DFT results

| compound | space group | case | functional | remark | EA [eV] | lab value |
|---|---|---|---|---|---|---|
| Ga2Al3P2As3 | Imm2 | (100) surface, 7.9 Å film | HSEsol | - | 4.06 | - |
| Cd2AsPO6 | - | sheet | hybrid DFT (HSE06) | doubtful | 5.55 | - |
| (11-20) wurtzite indium antimonide surface | - | 6.8 Å film | DFT (PBE) | - | 4.18 | InSb (cubic, F-43m): electron affinity = 4.59 eV |
| (11-20) rhombohedral Al2CTe surface | R3m | 7.3 Å film | DFT (PBEsol) | - | 3.94 | - |
| Mg2CaCl6 | - | sheet | revTPSS | - | 2.48 | - |
| indium monotelluride | - | two-dimensional crystal | PBE+D3 | - | 3.72 | - |
| (11-20) trigonal InAl2P2As surface | P3m1 | 4.0 Å film | DFT (PBEsol) | - | 3.79 | - |
| (110) tetragonal SrCaSbI surface | P4/mmm | 16.5 Å film | r²SCAN+D3(BJ) | - | 2.97 | - |
| (11-20) rhombohedral Al5AsSb4 surface | R3m | 8.6 Å film | PBE+D3(BJ) | - | 4.01 | - |
| cadmium selenide | - | (10-10)-oriented film, about 15 Å thick, with S for the outermost Se | RPBE | - | 4.42 | - |
| orthorhombic Ge2NI | Pmn2_1 | two-dimensional crystal, 2 layers | rev-vdW-DF2 | - | 4.42 | - |
| (11-20) trigonal Sn3C2Ge surface | P3m1 | 3.8 Å film | DFT (PBE) | - | 4.24 | - |